First-principles data

At the r2SCAN+rVV10 level, body-centered cubic Rb shows a compression modulus of 3 GPa. When Rb (Im-3m) is measured, the bulk modulus is 2.5 GPa (bcc).